First-principles data

amorphous InGaZnO4 cooled from the melt at 270 K/ps, Zn atom (neighbours O at 1.89, 2.01, 2.01 and 2.14 Å; nearest metal Zn at 2.72 Å; 2.88 Å from the defect) at interstitial H (charge +1; as a hydroxyl; nearest metals In at 2.6 Å, In at 2.7 Å, In at 2.8 Å, Ga at 2.8 Å and Zn at 2.9 Å) / LAK ΔSCF on r2SCAN geometries (remark: not checked against measurements; a learned potential made the glass; includes a lasting rearrangement of the glass; without the cell's charged background, about 0.2 eV higher per unit of positive charge) / core-level Zn 2p binding-energy shift (relative to its element's mean in the defect-free film): 0.34 eV
indium zinc oxide (amorphous, 1 In per 3 Zn), Zn atom (with a share of the trapped electrons; neighbours O at 1.98, 2.06 and 2.15 Å; nearest metal Zn at 2.44 Å; 1.75 Å from the defect) at an O vacancy holding one H (charge -1; as H on metal; the missing O was bonded to 4 Zn; nearest metals Zn at 1.3 Å, Zn at 1.7 Å, Zn at 1.7 Å, Zn at 2.8 Å and In at 3.3 Å) / r2SCAN ΔSCF (remark: not checked against measurements; a learned potential made the glass; it may ionize in a larger cell; metals trap two of the electrons, and in HSE06 such forms are almost never as stable as charge +1; includes a lasting rearrangement of the glass; without the cell's charged background, about 0.2 eV higher per unit of positive charge) / core-level Zn 2p binding-energy shift (relative to its element's mean in the defect-free film): -0.31 eV
amorphous In-Ga-Zn-O (In:Ga:Zn = 3:1:2), Zn atom (neighbours O at 2.00, 2.01 and 2.02 Å; H at 1.66 Å; nearest metal Ga at 3.06 Å; 1.66 Å from the defect) at an O vacancy holding one H (charge +1; as H on metal; the missing O was bonded to 3 In and 1 Zn; nearest metals Zn at 1.8 Å, In at 2.1 Å, In at 2.5 Å, In at 2.6 Å and Zn at 3.6 Å) / r2SCAN ΔSCF (remark: not checked against measurements; a learned potential made the glass; without the cell's charged background, about 0.2 eV higher per unit of positive charge) / core-level Zn 2p binding-energy shift (relative to its element's mean in the defect-free film): 0.16 eV
amorphous In-Ga-Zn oxide (In:Ga:Zn = 5:1:6), Zn atom (neighbours O at 1.96, 1.99 and 2.01 Å; H at 1.75 Å; nearest metal Zn at 3.23 Å; 1.75 Å from the defect) at an O vacancy holding one H (charge +1; as H on metal; the missing O was bonded to 1 In, 1 Ga and 2 Zn; nearest metals Zn at 1.9 Å, In at 2.0 Å, Ga at 2.9 Å, Zn at 3.5 Å and Zn at 3.6 Å) / LAK ΔSCF on r2SCAN geometries (remark: not checked against measurements; a learned potential made the glass; includes a lasting rearrangement of the glass; without the cell's charged background, about 0.2 eV higher per unit of positive charge) / core-level Zn 2p binding-energy shift (relative to its element's mean in the defect-free film): 0.16 eV